Simulation summary

Si at the Σ9 (221)[1-10] symmetric tilt grain boundary in fcc Cu, substituting for Cu 2.2 Å from the boundary plane, one solute atom per 0.77 nm² by DFT (r2SCAN) (remark: this method missed its lab check) → segregation energy from a substitutional site in bulk Cu (negative if bound) -0.06 eV